DFT results

[RPBE] LiRh2Sn (Fm-3m): near-Fermi-level density of states (DOS, window half-width ≈ 0.2 eV) = 0.336 states/eV per atom, mean magnitude of the group velocity on the Fermi surface = 6.739 10⁵ m/s
[DFT-PBEsol] rhombohedral ordered Ba0.5Sr0.5FCl (R-3m, rhombohedral): theoretical lowest direct bandgap = 3.828 eV